First-principles data

Q: What does r2SCAN+rVV10 give for bis(cyclopentadienyl)dihydridomolybdenum adsorbed on a full inhibitor layer of (dimethylamino)trimethylsilane (bound by SiMe3(NMe2) → SiC5H14N* + ½ H2; 2.0 per nm²) on clean Mo(110) (1.54 nm² cell) (remark: it binds more strongly between the inhibitors)?
A: The minimum interatomic distance between Mo of the adsorbed molecule and H of the inhibitor layer is 3.17 Å, the height of the precursor's Mo relative to the undisturbed layer's topmost non-H atom is 2.3 Å and the adsorbate net charge from Bader analysis is 0.01 e.

Q: What does r2SCAN+rVV10 give for MoCl5 adsorbed on a full inhibitor layer of methanethiol (bound by MeSH → CH3S* + ½ H2; 8.1 per nm²) on clean W(110) (1.48 nm² cell) (remark: the adsorbed precursor is ionized, so this holds only at about one per cell)?
A: The minimum interatomic distance between Mo of the adsorbed molecule and H of the inhibitor layer is 2.87 Å, the height of the precursor's Mo relative to the undisturbed layer's topmost non-H atom is 2.9 Å and the adsorbate net charge from Bader analysis is -0.92 e.

Q: What does r2SCAN+rVV10 give for bis(cyclopentadienyl)dihydridomolybdenum adsorbed on a full inhibitor layer of acetic acid (bound by AcOH + OH* → C2H3O2* + H2O; 5.4 per nm²), less one molecule per cell, on OH-terminated amorphous Al2O3 (7.2 OH nm⁻²) (1.11 nm² cell) (remark: one patch of a glass that a learned potential made; the reference layer relaxed to a lower form; the slab has a lower form)?
A: The minimum interatomic distance between Mo of the adsorbed molecule and H of the inhibitor layer is 2.86 Å, the height of the precursor's Mo relative to the undisturbed layer's topmost non-H atom is 0.3 Å and the adsorbate net charge from Bader analysis is 0.03 e.

Task: estimate the r2SCAN+rVV10 result for MoO2Cl2 adsorbed on a full inhibitor layer of butylamine (bound by BuNH2 → C4H10N* + ½ H2; 5.6 per nm²) on TiN(100) (clean surface) (1.78 nm² cell) (remark: it binds more strongly between the inhibitors).
Answer: minimum interatomic distance between Mo of the adsorbed molecule and H of the inhibitor layer 2.87 Å, height of the precursor's Mo relative to the undisturbed layer's topmost non-H atom 3.0 Å and adsorbate net charge from Bader analysis -0.38 e

Task: estimate the r2SCAN+rVV10 result for MoO2Cl2 adsorbed on a full inhibitor layer of benzoic acid (bound by PhCOOH + NH2* → C7H5O2* + NH3; 4.3 per nm²) on amorphous Si3N4 with 4.3 NH2 and 4.3 NH per nm² (1.16 nm² cell) (remark: one patch of a glass that a learned potential made; the slab has a lower form).
Answer: minimum interatomic distance between Mo of the adsorbed molecule and H of the inhibitor layer 3.23 Å, height of the precursor's Mo relative to the undisturbed layer's topmost non-H atom 1.5 Å and adsorbate net charge from Bader analysis -0.02 e

Q: What does r2SCAN+rVV10 give for MoO2Cl2 adsorbed on a full inhibitor layer of acetylacetone (enol) (bound by Hacac + OH* → C5H7O2* + H2O; 4.1 per nm²), less one molecule per cell, on amorphous MoO3 with an OH density of 4.1 nm⁻², as a model of native Mo oxide (1.46 nm² cell) (remark: it binds more strongly between the inhibitors; one patch of a glass that a learned potential made; the inhibitor has turned some surface atoms into loose molecules, and may etch)?
A: The minimum interatomic distance between Mo of the adsorbed molecule and H of the inhibitor layer is 2.93 Å, the height of the precursor's Mo relative to the undisturbed layer's topmost non-H atom is -1.4 Å and the adsorbate net charge from Bader analysis is -0.05 e.